First-principles data

1. B3 BeS, +2% equibiaxial strain in (111): DFT (r2SCAN) mean atomic volume 14.9 Å3/atom